DFT results

vdW-DF3-opt2 run on Al4Ni5Sc in P4/mmm finished: N(E) within ~0.2 eV of E_F = 0.504 states/eV per atom
r2SCAN+SOC run on SnAlMg4 in P4/mmm finished: N(E) within ~0.2 eV of E_F = 0.332 states/eV per atom
HISS run on Ta2ZrC in Cmmm, +1% isotropic strain within the (001) plane finished: N(E) within ~0.2 eV of E_F = 0.458 states/eV per atom, Fermi-surface average of v_F = 4.733 10⁵ m/s, strain energy = 5.039 meV atom⁻¹, mean biaxial stress (tension positive) = 4.777 GPa
DFT-HSE06 run on Zn2AuY3 in P-3m1 finished: N(E) within ~0.2 eV of E_F = 0.601 states/eV per atom
r2SCAN+SOC run on CdAuNiSr in R3m finished: N(E) within ~0.2 eV of E_F = 0.453 states/eV per atom, Fermi-surface average of v_F = 5.310 10⁵ m/s
optB88-vdW run on alpha-Ti finished: N(E) within ~0.2 eV of E_F = 1.178 states/eV per atom, Fermi-surface average of v_F = 2.620 10⁵ m/s
DFT-r2SCAN run on Al3Co4Ge in P4/mmm, -3% isotropic strain within the (001) plane finished: N(E) within ~0.2 eV of E_F = 0.276 states/eV per atom, degree of spin polarisation around E_F = 49.76 %, maximum local spin moment = 0.744 μB
DFT-PBEsol run on NiPtFe in I4mm, +2.4% isotropic strain within the (110) plane finished: N(E) within ~0.2 eV of E_F = 0.794 states/eV per atom, Fermi-surface average of v_F = 4.097 10⁵ m/s, degree of spin polarisation around E_F = -46.25 %, maximum local spin moment = 2.828 μB, strain energy = 10.98 meV atom⁻¹, mean biaxial stress (tension positive) = 5.573 GPa